Calculated properties

SevenNet-l3i5 (machine-learned potential) predicts that clinoenstatite (MgSiO3) (-0.8% (010) biaxial strain) has an energy relative to the unstrained cell of 0.951 meV/atom and a mean in-plane stress, positive in tension of -1.776 GPa.

PET-OMat-S (machine-learned potential) gives MnFe2PdNi8 in P4mm (under uniaxial strain of +1.5% in the [001] direction, other dimensions fixed) an energy relative to the unstrained cell of 1.756 meV/atom and a uniaxial stress, positive in tension of 3.292 GPa.